First-principles data

NiPtPd₈Bi₂ (C2/m, monoclinic), pressure: 6 GPa by DFT-PBEsol -> volume 15.2 Å3/atom
CsYO2 (R-3m) by DFT (LDA) -> volume 17.4 Å3/atom